First-principles data

LaBN$_2$(110) surface (P2$_1$) | r2SCAN+rVV10 | E$_{surf}$: 1.26 J m⁻²
ordered Zr$_{0.5}$Ti$_{0.5}$N(001) surface (I4$_1$/amd) | r2SCAN | E$_{surf}$: 1.48 J m⁻²
Sn$_4$Mn$_4$La$_3$Sr(100) surface (Pm) | r2SCAN | E$_{surf}$: 1.00 J m⁻²
SnZn$_2$Si$_2$As$_2$Se(001) surface (P$\bar{4}$m2) | r2SCAN | E$_{surf}$: 0.62 J m⁻²
Bi$_2$SrLi$_2$K$_2$(0001) surface (R$\bar{3}$m) | r2SCAN+rVV10 | E$_{surf}$: 0.15 J m⁻²
ReHfK$_2$O$_6$(11$\bar{2}$0) surface (P$\bar{6}$m2) | r2SCAN+rVV10 | E$_{surf}$: 0.87 J m⁻²
Ru$_6$Ti$_6$AsP$_5$(11$\bar{2}$2) surface (P$\bar{6}$2m) | r2SCAN+rVV10 | E$_{surf}$: 1.97 J m⁻²
DyNi4B (P6/mmm, #191), (11-22) facet, non-spin-polarized | r2SCAN | E$_{surf}$: 2.14 J m⁻²
VRuB4 (Pmmn), (012) surface | r2SCAN | E$_{surf}$: 3.02 J m⁻²
In$_4$C$_6$Te$_5$(0001) surface (P3m1) | r2SCAN+rVV10 | E$_{surf}$: 0.14 J m⁻²
Ba$_3$O(11$\bar{2}$1) surface (P6$_3$/mcm) | r2SCAN+rVV10 | E$_{surf}$: 0.35 J m⁻²
Bi$_3$Sb$_4$(02$\bar{2}$7) surface (R$\bar{3}$m) | r2SCAN+D4 | E$_{surf}$: 0.22 J m⁻²